Nb2W6Mo3 (space group C2/m) was studied in r2SCAN, where its calculated band gap equals 0.00 eV.

Within LDA, Ru1 Sb2 Y1 (space group P4/nmm) is found to have a calculated band gap of 0.00 eV.

Al4 Cu1 Ni1 Ru2(100) surface (space group I4mm) (8.0 Å film) was studied in HSE12s, where its calculated band gap equals 0.00 eV.

Sr3CaZr4O12 (space group Pm) was studied in DD-r2SCANH, where its calculated band gap equals 6.19 eV.

Co2Ga3Sn (space group Fmm2) was studied in PBEsol, where its calculated band gap equals 0.00 eV.

Within HSE06, As2 Pt1 Rb2(100) surface (space group Cmcm) (6.6 Å film) is found to have a calculated band gap of 1.06 eV.

fluorite PaO2(110) surface (9.5 Å film) was studied in HISS, where its calculated band gap equals 0.00 eV.

Within r2SCAN, ordered In0.2Al0.8P(100) surface (space group I-4) (8.8 Å film) is found to have a calculated band gap of 0.77 eV.

Co1 Ti3(100) surface (space group Imm2) (7.1 Å film) was studied in HSE06, where its calculated band gap equals 0.00 eV. Measurements on bulk Co1 Ti3 (phase not stated) find a band gap of 0 eV (a metal, no gap).

Pb3 Se2 Sn2 Te3(100) surface (space group C2/m) (19.1 Å film) was studied in HSE06, where its calculated band gap equals 0.51 eV.

Bi1 Ca1 Rh1(001) surface (space group Pnma) (15.9 Å film) was studied in PBEsol, where its calculated band gap equals 0.00 eV.

Al1 B2 (space group P6/mmm) was studied in LDA (VWN), where its calculated band gap equals 0.00 eV.